First-principles data

PtF5 adsorbed on Pt(111) / r2SCAN+rVV10//rev-vdW-DF2 (remark: the same calculation in rev-vdW-DF2 missed its lab check on binding energies) / harmonic free energy of adsorption at 10 Pa (200 °C) -2.83 eV / harmonic free energy of adsorption at 10 Pa (300 °C) -2.55 eV / harmonic free energy of adsorption at 10 Pa (400 °C) -2.27 eV
cubic diindium trioxide, Mg substituting for In (Mg_In), substitutional on Wyckoff letter d (multiplicity 24), surrounded by 6 oxygen atoms averaging 2.19 Å away / DFT-r2SCAN (remark: this charge state isn't settled) / Bader charge of the Mg atom (defect charge +1) 1.76 e / Bader charge of the Mg atom (defect charge -1) 1.76 e